Calculated properties

ZrHf₅Sr₂₄O₃₆ (P3̄), (112̄1) surface plane | r2SCAN meta-GGA | surface formation energy: 1.04 J/m2
Pt₁₇RhLa₂₇ (P1), (111̄) surface plane | r2SCAN meta-GGA | surface formation energy: 0.81 J/m2
InAg₂Te₃ (Cc), (133̄) surface plane | r²SCAN+rVV10 | surface formation energy: 0.42 J/m2
pyrochlore yttrium zirconate, (111) surface plane | r2SCAN meta-GGA | surface formation energy: 0.97 J/m2
YPd2Sn (Fm-3m), (100) surface | r2SCAN meta-GGA (remark: perhaps lowered by a distortion) | surface formation energy: 1.22 J/m2
ZnLuKSe₃ (Cmcm), (010) surface plane | r2SCAN meta-GGA | surface formation energy: 0.26 J/m2
ilmenite (iron(II) titanate), (202̄5) surface plane | r2SCAN meta-GGA | surface formation energy: 1.03 J/m2
Ga₄Co₅Mn (P4/mmm), (105) surface plane | r2SCAN meta-GGA | surface formation energy: 1.80 J/m2
SrBaAs₃ (Pnna), (100) surface plane | r²SCAN+rVV10 | surface formation energy: 0.42 J/m2
SnCd₂Pm (P4/mmm), (001) surface plane | r2SCAN meta-GGA | surface formation energy: 0.73 J/m2
Cd₂IrY (Cmcm), (001) surface plane | r2SCAN meta-GGA | surface formation energy: 0.94 J/m2
orthorhombic SrSnO3 (Pnma), (101) surface | r2SCAN meta-GGA | surface formation energy: 1.33 J/m2
Fe₁₃Re₃ (Amm2), (101) surface plane | r2SCAN meta-GGA | surface formation energy: 2.93 J/m2
samarium selenite (P1̄), (111) surface plane | r2SCAN meta-GGA | surface formation energy: 0.38 J/m2
Ag2CdSiTeS3 (Cm), (110) surface | r2SCAN meta-GGA | surface formation energy: 0.38 J/m2
GdTl₃Br₆ (C2), (331̄) surface plane | r²SCAN+rVV10 | surface formation energy: 0.20 J/m2
GaNi₉Sr₂ (Cmmm), (101) surface plane | r2SCAN meta-GGA | surface formation energy: 1.49 J/m2
CsNdZnTe3 (Cmcm), (010) surface | r2SCAN meta-GGA | surface formation energy: 0.20 J/m2
CaLu2O4 (Pnma), (001) surface | r²SCAN+rVV10 | surface formation energy: 1.28 J/m2
Ga₂Au₂Ba (Pnma), (302) surface plane | r2SCAN meta-GGA | surface formation energy: 0.68 J/m2
Bi₃Ag (Imm2), (031) surface plane | r²SCAN+D4 | surface formation energy: 0.42 J/m2
Sn₃PtBa (I4mm), (101) surface plane | r2SCAN meta-GGA | surface formation energy: 0.71 J/m2
RuGaSr₂O₆ (C2/m), (112̄) surface plane | r2SCAN meta-GGA | surface formation energy: 1.31 J/m2
MgNa₂Br₂Cl₂ (Pbam), (011) surface plane | r²SCAN+rVV10 | surface formation energy: 0.32 J/m2
ZrTi2O (Cmmm), (100) surface | r2SCAN meta-GGA | surface formation energy: 1.94 J/m2
Cd2SiO4 (Fddd), (010) surface | r2SCAN meta-GGA | surface formation energy: 0.92 J/m2
CuGa3As2Te2 (P-4m2), (100) surface | r2SCAN meta-GGA (remark: may be polar) | surface formation energy: 0.57 J/m2
Re₂NbTi (Fm3̄m), (111) surface plane | r2SCAN meta-GGA | surface formation energy: 3.47 J/m2
MgAg6Al3 (P21/m), (010) surface | r2SCAN meta-GGA | surface formation energy: 0.88 J/m2
T′-lanthanum cuprate, (103) surface plane | r2SCAN meta-GGA | surface formation energy: 0.90 J/m2
W₂NbB₄ (Immm), (015) surface plane | r2SCAN meta-GGA | surface formation energy: 2.33 J/m2
alpha-thorium disilicide, (107) surface plane | r2SCAN meta-GGA | surface formation energy: 0.94 J/m2